Calculated properties

* Al4Pt4Ba (space group I4/m), (001) slab, thickness t = 9.2 Å: r2SCAN+SOC (remark: doubtful) density of electronic states g(E) within roughly 0.2 eV on either side of the Fermi level 0.521 states/eV per atom
* CsAg3Se2 (space group C2/m), (100) surface, 22.8 Å film: DFT-PBEsol vacuum work function 3.77 eV